Calculated properties

[derived from G0W0@HSE06] ordered Mg₀.₅Hg₀.₅Se (space group #122): widening of HSE06's gap by G0W0 = 0.52 eV
[derived from G0W0@HSE06] BaCdS2 (space group Pmc21), start: HSE06: widening of HSE06's gap by G0W0 = 0.60 eV
[derived from G0W0@HSE06] Rb2W2O7 (space group C2/c), start: HSE06: widening of HSE06's gap by G0W0 = 1.82 eV
[derived from G0W0@HSE06] BiInS₃ (space group #11): widening of HSE06's gap by G0W0 = 0.23 eV
[derived from G0W0@HSE06] ordered ZnSe₀.₅S₀.₅ (space group #115): widening of HSE06's gap by G0W0 = 0.65 eV
[derived from G0W0@HSE06] CaWO4 (space group I41/a): widening of HSE06's gap by G0W0 = 1.20 eV
[derived from G0W0@HSE06] GaV₃O₉ (space group #15): widening of HSE06's gap by G0W0 = 0.95 eV
[derived from G0W0@HSE06] AlNb₃O₉ (space group #188): widening of HSE06's gap by G0W0 = 1.68 eV
[derived from G0W0@HSE06] La₂Si₃O₉ (space group #176): widening of HSE06's gap by G0W0 = 1.52 eV
[derived from G0W0@HSE06] chalcopyrite CaGeN₂: widening of HSE06's gap by G0W0 = 0.58 eV
[derived from G0W0@HSE06] PbPr2Si2Se8 (space group Cc) (remark: 4f levels left out): widening of HSE06's gap by G0W0 = 0.64 eV
[derived from G0W0@HSE06] Al₂GeS (space group #122): widening of HSE06's gap by G0W0 = 0.35 eV
[derived from G0W0@HSE06] ordered MgSe₀.₅S₀.₅ (space group #115): widening of HSE06's gap by G0W0 = 1.22 eV
[derived from G0W0@HSE06] PbGa₄O₇ (space group #31): widening of HSE06's gap by G0W0 = 1.29 eV